Computed values

Calculations on a surface Hf atom (bonded to 5 O, and to O and C of the adsorbate; 0.8 Å below the adsorbate-free surface's top heavy atom) beside intact adsorbed CO2 on bare monoclinic-phase HfO2 (001) substrate (adsorption density 0.95 nm⁻²) with r2SCAN ΔSCF on r2SCAN+rVV10 geometries (remark: its lab check passed, but had no case like this; the surface is metastable, as it has a lower form; its calibration, in a metal, may not carry over; less sure for a transition metal in a compound) yield a Hf 4f7/2 core ionization energy (relative to the vacuum level of the surface with no adsorbate, calibrated using one experimental peak) of 22.46 eV.